First-principles data

At the DFT-HSE06 level, B4BiAsSb2 in Amm2 (-1.6% biaxial strain in the (001) plane) shows a lattice constant a of 3.602 Å, a lattice constant b of 7.210 Å, a lattice constant c of 10.44 Å, a density of 6.988 g/cm³, a mean distance to the nearest neighbour of 2.160 Å and a shortest distance from As to its first shell of neighbours of 2.099 Å.